DFT results

We ran DD-r2SCANH on Ba2Ta2O7 (Imma) (+2.4% shear strain between [001] and [010]) and found that its computed Eg^dir is 5.424 eV. When GaAl4PAs4 (Imm2) (at 6 GPa) is calculated with DD-RSH-CAM, the computed Eg^dir is 2.336 eV.